First-principles data

| Formula | Case | Functional | Remark | Result |
|---|---|---|---|---|
| gaseous ReO2Me | name: methyldioxorhenium | B2GP-PLYP-D3(BJ)//ωB97X-D3(BJ) | - | ionisation energy (vertical) 9.28 eV |
| gaseous SnCl2(NEtMe) | name: dichloro(ethylmethylamido)tin | ωB97M-V//ωB97X-D3(BJ) | not checked against measurements | ionisation energy (vertical) 8.83 eV; vertical electron affinity (VEA) 2.50 eV; adiabatic electron affinity (AEA) 3.09 eV; negative-ion vertical detachment energy 3.72 eV |
| gaseous Mg(EtCp) | name: (ethylcyclopentadienyl)magnesium | ωB97M-V//ωB97X-D3(BJ) | not checked against measurements | ionisation energy (vertical) 6.49 eV; IP_ad 6.28 eV; vertical electron affinity (VEA) 0.80 eV; adiabatic electron affinity (AEA) 1.14 eV; negative-ion vertical detachment energy 1.37 eV |
| gaseous SiH2(PH3) | name: dihydrido(phosphine)silicon | PBE0-D3(BJ)//ωB97X-D3(BJ) | not checked against measurements | ionisation energy (vertical) 7.97 eV; IP_ad 7.34 eV; adiabatic electron affinity (AEA) 0.21 eV; negative-ion vertical detachment energy 0.97 eV |
| gaseous SiMe2(OH)2 | name: dihydroxydimethylsilane | CCSD(T)//ωB97X-D3(BJ) | not checked against measurements | ionisation energy (vertical) 10.78 eV; IP_ad 9.65 eV |
| gaseous BH2(tBu) | name: (tert-butyl)borane | B2GP-PLYP-D3(BJ)//ωB97X-D3(BJ) | - | ionisation energy (vertical) 10.32 eV |
| gaseous TiFCl3 | name: trichlorofluorotitanium | ωB97M-V//ωB97X-D3(BJ) | - | ionisation energy (vertical) 11.95 eV |
| gaseous InF3(thf) | name: trifluoro(tetrahydrofuran)indium | r2SCAN-D4//ωB97X-D3(BJ) | not checked against measurements | ionisation energy (vertical) 10.72 eV; AIE (cation rearranges) 9.45 eV; vertical electron affinity (VEA) 0.30 eV; adiabatic electron affinity (AEA) with the anion as a loose complex of fragments 1.63 eV; vertical electron detachment energy of the weakly bound anionic fragment complex 3.80 eV |